First-principles data

| formula | symmetry | method | result |
|---|---|---|---|
| Fr3YbF6 | R-3m, rhombohedral | DFT-r2SCAN | onset of opposite-spin states below the top of the valence band 0.96 eV; width of the fully spin-polarized energy window above the CBM 2.88 eV |
| Hf6NiGe2 | P-62m, hexagonal | DFT-r2SCAN | interband imaginary permittivity ε″ at 0.5 eV 69; interband imaginary permittivity ε″ at 0.75 eV 43; interband imaginary permittivity ε″ at 1 eV 23; interband imaginary permittivity ε″ at 1.25 eV 19; interband imaginary permittivity ε″ at 1.5 eV 24; interband imaginary permittivity ε″ at 2 eV 22 |
| Sr2Ca6IrAg | Fm-3m, cubic | DFT-r2SCAN | elastic shear modulus 12.1 GPa; Young's modulus of elasticity 31.0 GPa; negative ratio of transverse to axial strain 0.28; density ρ 3.05 g/cm³; incompressibility K 23.4 GPa; universal anisotropy index (5G_V/GR + KV/KR − 6) 0.64 |
| La2PdPt3Ga4 | P-4m2, tetragonal | DFT-r2SCAN | electronic DOS at the Fermi energy 0.62 per eV per atom |